First-principles data

TlSbS₂ (thallium antimony sulfide) [No. 15] / r²SCAN, averaged at 300 K / mean hole mass: 0.68 mₑ
Lu₃Ag₂AuO₆ [No. 12] / r²SCAN, averaged at 300 K / mean hole mass: 0.99 mₑ
AgZnPS4 [I-4] / PBE, averaged at 300 K / mean hole mass: 1.12 mₑ
Cu₂MgTe₂ [No. 164] / r²SCAN+rVV10, averaged at 300 K / mean hole mass: 1.07 mₑ
KBiS2 [R-3m] / r²SCAN, averaged at 300 K / mean hole mass: 1.781 mₑ
Zn3Be2Te5 [C2] / r²SCAN, averaged at 300 K / mean hole mass: 0.512 mₑ
YAgSe2 [P-421m] / r²SCAN, averaged at 300 K / mean hole mass: 0.59 mₑ
TeS₂ (tellurium disulfide) [No. 5] / r²SCAN, averaged at 300 K / mean hole mass: 0.69 mₑ
LaAgO₂ [No. 166] / r²SCAN, averaged at 300 K / mean hole mass: 1.31 mₑ
NaLaCdO₃ [No. 44] / a calculation of effective masses (r²SCAN on HSE06's structure, without spin-orbit coupling) / mean hole mass: 2.05 mₑ / density-of-states mass of the electrons: 0.38 mₑ / electron mass in the lightest direction: 0.34 mₑ / electron mass in the heaviest direction: 0.42 mₑ / electrons' distance to the next band at their edge: 2.39 eV / density-of-states mass of the holes: 7.90 mₑ
KTlSe [No. 62] / r²SCAN, averaged at 300 K / mean hole mass: 0.48 mₑ
Hg₂MoO₄ (mercurous molybdate) [No. 13] / r²SCAN+rVV10, averaged at 300 K / mean hole mass: 0.96 mₑ